The reaction [C5H7O2]* + Hf(MeCp)2Me2 → Me* + [C5H7O2]Hf(MeCp)2Me* (Hf(MeCp)2Me2 = dimethylbis(methylcyclopentadienyl)hafnium) at a full inhibitor layer of acetylacetone (enol) (bound by Hacac + OH* → C5H7O2* + H2O; 3.3 per nm²) on amorphous HfO2 surface with an OH density of 6.7 nm⁻² (surface cell area 1.19 nm²) was studied in rev-vdW-DF2//r²SCAN+rVV10 (remark: not checked against measurements; from a constrained structure, not a true saddle; one patch of a glass that a learned potential made), where its transition-state energy (relative to the separated reactants) equals 2.35 eV and its activation barrier (from the adsorbed state) equals 2.99 eV.